Ni₂CuAl₅ in Imm2; r2SCAN+rVV10; atomic volume 13 A^3/atom
K₃ScH₂F₄ in C2/m; PET-MAD-S 1.6 (machine-learned potential); atomic volume 18 A^3/atom